Within rev-vdW-DF2, COOH adsorbed on Ru(0001) precovered with 1.3 hfac per nm² (1.59 nm² cell, hfac: hexafluoroacetylacetonate) is found to have a net Bader charge of the adsorbate of -0.33 e, an adsorption-induced work function change of 0.03 eV and a wavenumber of the stiffest harmonic adsorbate mode of 3220 cm^-1.